DFT results

According to r2SCAN+D3(BJ), BiSeCl (P3m1) (remark: without LO-TO splitting) has a top zone-centre optical mode of 194 cm^-1.